DFT results

Formula & Space group & System & Functional & Remark & Result \\
\hline
GaTe0.364S0.636 & P6_3/mmc, #194 & configurationally random alloy & r2SCAN+rVV10 & - & V/N 25 Å3/atom \\
CaF2 & Fm-3m & B migration by the interstitial mechanism, fluorite-type, charge -1, unpaired electrons: 2 & r2SCAN & - & Em (3D) 1.06 eV \\
zinc-blende GaP & F-43m & Mg on Ga's site next to Te on P's site & HSE06 & - & binding energy (Mg_{Ga}^{-1} + Te_{P}^{+1} ⇌ (Mg_{Ga}–Te_{P})^{0}, > 0 is attractive) 0.49 eV \\
SbPS4 & P-1 & N on S's site, site 2i at 0.45 0.08 0.7, in the growth that favours it most & r2SCAN+rVV10 with HSE06 band edges & further charges may be stable & defect formation energy at mid-gap 1.62 eV \\